PET-OMat-S (machine-learned potential) gives Sn3Sb4 in P63/m an elastic constant C11 of 15.66 GPa, an elastic constant C12 of 18.03 GPa, an elastic constant C13 of 14.71 GPa, an elastic constant C33 of 35.57 GPa and an elastic constant C44 of 8.41 GPa.
SevenNet-l3i5 (machine-learned potential) predicts that Al3C2Si in P63/mmc, hexagonal (remark: doubtful: it relaxed to a cell whose proportions differ from the given one's by over 8%) has an elastic constant C11 of 201.7 GPa, an elastic constant C12 of 84.23 GPa, an elastic constant C13 of 40.08 GPa, an elastic constant C33 of 168.0 GPa and an elastic constant C44 of -3.49 GPa.
DFT (PBEsol) gives Ag4NBr in P-43m, cubic an elastic constant C11 of 51.20 GPa, an elastic constant C12 of 53.71 GPa and an elastic constant C44 of -3.02 GPa.
MACE-MPA-0 (machine-learned potential) gives Fe8PtNi3 in P-3m1, trigonal an elastic constant C11 of 247.6 GPa, an elastic constant C12 of 121.3 GPa, an elastic constant C13 of 88.09 GPa, an elastic constant C33 of 263.8 GPa and an elastic constant C44 of 28.68 GPa.